{"formula": "wurtzite gallium(III) nitride", "case": "(Zn_Ga–v_Ga) defect complex, charge -1, spin 3/2, about C1 symmetry, nucleus: Ga with 4 N at 1.90 to 1.96 Å, 1.9 Å from the atom with the most spin", "xc": "DD-PBE0 on HSE06 geometries", "remark": "the isotropic part lacks core polarization", "⁶⁹Ga isotropic hyperfine coupling [MHz]": -35.0, "⁶⁹Ga anisotropic hyperfine parameter b (A∥ = a + 2b) [MHz]": 0.70}